Computed values

K2PbCl4 (C2/m), -1.6% biaxial strain in the (001) plane by DFT-PBEsol => volume 30 Å³/atom